Computed values

| Compound | Space group | Case | Theory | Remark | ħΩ (charge +1, +1/0 configuration coordinate) [meV] | Reorganisation energy λ for q = 0, starting at the q = +1 equilibrium geometry [eV] | SHR in charge state 0, from the geometry of charge state +1 | ħΩ (charge 0, +1/0 configuration coordinate) [meV] | FWHM at 0 K of the luminescence from electron capture by a centre of charge +1 [eV] |
|---|---|---|---|---|---|---|---|---|---|
| monoclinic hafnia | P21/c | H_{i}–Sc_{Hf} complex, net spin 1 μB at charge +1 and 0 μB at charge 0 | HSE06 hybrid DFT | such values missed their lab check | 25 | 1.27 | 38 | 29 | 0.54 |